Computed values

Ga substituting for Fe in FeZnSn2O6 (R3) (1 in 4) was studied in r²SCAN (remark: doubtful: the cells may differ in a second way, such as a distortion that only some of them made, so their differences needn't come from the stated change), where its substitutional energy equals -1.04 eV.
Within r2SCAN+D3(BJ), a nitrogen atom occupying a sulfur lattice site (NS) in tetragonal zirconium monosulfide (P4/nmm) (on 1 of 16 sublattice sites) is found to have a substitutional energy of 0.63 eV.